DFT results

| Compound | Symmetry | System | Theory | Remark | Result |
|---|---|---|---|---|---|
| alpha-quartz SiO2 | P3_221, No. 154 | O_i–C_Si pair, charge +1, C1 symmetry, local vibrational mode: the highest of 2 | HSE06 at r2SCAN's lattice | its lab check passed, but had no case like this | harmonic vibrational wavenumber 1573 cm-1 |
| adsorbate-free Si(001)-(2x1) | - | band of the bend of SiH bonded to three Si (2 modes per cell) at the reacting site after the step GeH4(g) → GeH3* + H* (at neighbouring atoms of two dimers in one row (bare Si and bare Ge)), 2.4 nm² cell | r2SCAN+rVV10 | the product may have lower forms | intensity-weighted band centre (harmonic) 624 cm-1; harmonic wavenumber with deuterium substituted for hydrogen 459 cm-1 |